Formula  Symmetry  Case  Theory  Remark  Result
α-alumina  #167  Re at the Al position, best-case growth conditions for incorporation, μ_Re = 0 eV and μ_Al = -4.57 eV with the elemental standard states as zero  r²SCAN with HSE06 band edges  not checked against measurements  defect formation energy at the valence band maximum (q = +2) -3.43 eV; defect formation energy at the valence band maximum (q = +1) -1.36 eV; defect formation energy at the valence band maximum (q = 0) 3.45 eV; defect formation energy at the valence band maximum (q = -1) 9.55 eV; defect formation energy at the valence band maximum (q = -2) 16.74 eV; formation energy with the Fermi level at midgap 2.70 eV
gaseous Zn(NMe2)⁻  -  singlet, anion of: (dimethylamido)zinc  ωB97X-D3(BJ)  -  zero-point energy E_ZP 2.143 eV
RuO4 adsorbed on 4H-SiC(0001), with one H on each top Si atom  -  coverage 1.02 per nm², intact  r²SCAN+rVV10  at best metastable, as a reacted form is lower in r2SCAN+rVV10  smallest interatomic distance between non-bonded adsorbate Ru and surface H atoms 3.23 Å; largest Δr(Ru–O) upon adsorption 0.002 Å
a-InGaZnO (In:Ga:Zn = 5:1:6)  -  In atom (bonded to 5 O; 2.96 Å from the defect) at interstitial H (charge -1; as H on metal; nearest metals Zn at 1.7 Å, In at 2.0 Å, In at 2.8 Å, In at 3.0 Å and Zn at 3.1 Å)  DFT (r2SCAN)  not checked against measurements; a learned potential made the glass; usually not the lowest form at this charge; without the cell's charged background, about 0.2 eV higher per unit of positive charge; with the core hole its sign may differ  In 1s binding energy shift without final-state effects, relative to the In average in the defect-free film 0.56 eV; defect-induced initial-state shift in the In 1s binding energy of the same atom 0.05 eV
pristine molybdenum (110) substrate  -  surface Mo atom (bonded to 10 Mo, and to O of the adsorbate; level with the adsorbate-free surface's top heavy atom; one of 3 alike) beside intact adsorbed tBuCOOH, surface concentration Γ = 0.89 nm⁻²  r²SCAN ΔSCF on r²SCAN+rVV10 geometries  its lab check passed, but had no case like this  Mo 3d5/2 core-level binding energy relative to E_F (calibrated against one experimental peak) 227.85 eV; Mo 3d5/2 binding energy shift relative to the substrate peak -0.05 eV; Mo 3d5/2 BE shift from the substrate line (initial-state part only) 0.08 eV; final-state term of ΔE_B(Mo 3d5/2) relative to the substrate peak -0.13 eV
reaction NbOCl₂(g) → NbOCl(g) + Cl(g)  -  -  r²SCAN-D4//ωB97X-D3(BJ)  not checked against measurements  BDE at 0 K 4.90 eV
SiF₂I₂_ad → SiF₂I_ad + I_ad on δ-Ni₂Si (100) (Ni-terminated, axes b < a < c)  -  -  r²SCAN+rVV10//rev-vdW-DF2  not checked against measurements; a bond is so stretched that an adsorbate may be little more than its pieces  Δ_rE for separately adsorbed species -2.07 eV
wet-etch step in which aqueous OH⁻ breaks the Ga-P bond of the GaP cluster model GaCl₂(H₂O)-PH₂  -  3 further explicit waters, etchant at 1 mol/L, an alternative to the lowest path found, hydrolysis  r²SCAN-D4/SMD//B3LYP-D4  this method missed its lab check; the metal has fewer neighbors than in many solids, so may react far more easily than its film; the metal may hold too few waters; ωB97M-V's barriers on metals are below measured ones  Gibbs free energy barrier at 25 °C (largest rise from the reactants or any preceding minimum) 95.4 kJ/mol